hydroxylated m-ZrO2(001) at a bridging OH coverage of 7.5 nm⁻², surface O atom (bonded to 4 Zr; 2.6 Å below the surface's top heavy atom; one of 8 alike); r²SCAN+rVV10; shortest bond length O-Zr: 2.09 Å; longest bond length O-Zr: 2.27 Å